According to r2SCAN, tetragonal Sr2MnIr4Ge3 [P-4m2, no. 115] has a magnitude of the Mn quadrupole coupling constant of 11.1 MHz and a highest zero-field quadrupole resonance frequency of the Mn nuclei of 3.32 MHz.